Within r²SCAN, Fe<sub>5</sub>Pb<sub>2</sub>O<sub>10</sub> (C2/m) is found to have a ΔH<sub>f</sub> of -1.52 eV atom⁻¹.

V<sub>3</sub>K<sub>2</sub>O<sub>8</sub> fresnoite was studied in r2SCAN+rVV10 (remark: the magnetic order is undecided), where its net magnetic moment μ equals 0.08 μB per atom.

CrMnGeO<sub>6</sub> (P4<sub>2</sub>nm) was studied in r2SCAN+U, where its calculated smallest direct gap equals 0.94 eV.

Within r²SCAN, thallium trichloride (C2/c) is found to have a ΔH<sub>f</sub> of -0.84 eV atom⁻¹. Experimentally, TlCl3 (monoclinic, C2/m) has a formation enthalpy of -315 kJ/mol (298 K).

Within r2SCAN+rVV10, disodium chromate (Cmcm) is found to have a ΔH<sub>f</sub> of -2.09 eV atom⁻¹. Experiment gives it a formation enthalpy of -1360.2 kJ/mol.

PtNiCl<sub>6</sub> (R-3) was studied in r2SCAN+U (remark: the magnetic order is undecided), where its maximum atomic magnetic moment μ<sub>max</sub> equals 1.66 μ_B, its J<sub>s</sub> equals 0.14 T and its energy by which FM order is favored over the best competing order equals 0.0 meV per magnetic atom.

LiBaI2Br (Cmcm) was studied in HSE, where its calculated smallest direct gap equals 4.55 eV.

ThBiRaCsO<sub>6</sub> (F-43m) was studied in r2SCAN, harmonic, where its min. optical phonon freq. at Γ (DFT-r2SCAN, neg. if imag.) equals 68 1/cm, its max. phonon frequency at q = 0 (r2SCAN, without NAC) equals 661 1/cm, its lowest wavenumber of the cell-doubling phonons calculated with r2SCAN (negative if imaginary) equals 51 1/cm, its r2SCAN most negative phonon frequency (0 if no imaginary modes) equals 0 1/cm, its maximum phonon frequency (r2SCAN) equals 671 1/cm and its average phonon frequency (r2SCAN) equals 244 1/cm.